tetragonal CrFeRh4Ga2 [No. 123], Ir on the Rh site, 1 in 16 by r2SCAN => substitutional energy 0.30 eV
trigonal ordered Mg0.375Hg0.125Zn0.5Te [No. 156], In on the Zn site (site 1 of 4), 1 in 12 by LDA (remark: doubtful: it includes the strain energy of another functional's geometry) => substitutional energy 0.81 eV
orthorhombic CoNi3Al3 [No. 44], (110) face, 10.5 Å film by BLYP => magnetic moment 0.17 Bohr magnetons per atom
orthorhombic SrFe2In3 [No. 63], Cd on the In site (8-fold site), 1 in 12 by r2SCAN (remark: not the ground state) => cell length a 11.10 Å, lattice constant b 9.054 Å, lattice parameter c 5.454 Å, mean distance between the dopant and its 8 nearest neighbours 2.854 Å, volume change per atom 0.081 %
orthorhombic TaPt2 [No. 62], (001) face, 4.3 Å film by PBEsol => mean density of states in a window of roughly ±0.2 eV centred on E_F 0.600 states/eV per atom
Zr6NO [R-3], S substituting for N, 1 in 4 by HSE06 => substitutional energy 0.70 eV
cubic Ni4AgS8 [No. 216], (001) face, 14.4 Å film by PBEsol => surface energy γ 0.34 J/m2
Heusler NbNi2Ga [No. 225], (110) face, 6.3 Å film by LDA (remark: doubtful: it includes the strain energy of another functional's geometry) => surface energy γ 2.23 J/m2
monoclinic LiBaBO3 [No. 14], Zn on the B site, 1 in 8 by PBEsol => calculated largest E_g near the Fermi energy 4.252 eV, calculated energy gap between occupied and unoccupied states 0.086 eV
tetragonal Cs3Au2I [No. 123], neutral Cs vacancy (next to 4 Au, 6 Cs and 4 I), 24-atom cell, from the pure elements by PBEsol (remark: doubtful: the cell, or its vacuum, may be too small for this result) => defect formation energy 2.01 eV
monoclinic ordered Hg0.25Zn0.5Cd0.25S [No. 6] by LDA => calculated energy gap 0.63 eV
triclinic ordered Sr0.7Ca0.3 [No. 2], (001) face, 10.2 Å film by PBEsol => work function φ 2.71 eV